Computed values

Calculations on Mo2O3(11-23) (R-3c) with DFT-r2SCAN yield a specific surface energy of 2.16 J/m². Calculations on Cr2WSe5 (P-3) with r2SCAN+rVV10 yield an E_f of -0.70 eV per atom.